Computed values

formula & space group & theory & remark & direction-averaged hole mass m_h (harmonic mean) [m_0] \\
\hline
CsGeI2Br & P4/mmm, tetragonal & PBEsol & doubtful: the gap is so narrow that the bands may be inverted & 0.033 \\